Computed values

Crystal	Symmetry	Case	Functional	Remark	Result
NbTaN2	#174	C dopant on a N site, x_C = 16.7%	DFT-PBE	-	D(E) averaged from about 0.4 eV below to about 0.4 eV above EF 0.129 states/eV per atom
MoTiW2Se8	#25	-	r2SCAN+D3(BJ)	-	D(E) averaged from about 0.4 eV below to about 0.4 eV above EF 0.244 states/eV per atom; mixing energy relative to WMoSe4 and WTiSe4 in the Pmma structure 2.497 meV/atom
WNbSe4	#187	Bi dopant on a W site, 1 in every 4 substituted	PBE+D3(BJ)	doubtful	D(E) averaged from about 0.4 eV below to about 0.4 eV above EF 0.573 states/eV per atom
GeSi3	R-3	-	DFT-r2SCAN	-	D(E) averaged from about 0.4 eV below to about 0.4 eV above EF 0.092 states/eV per atom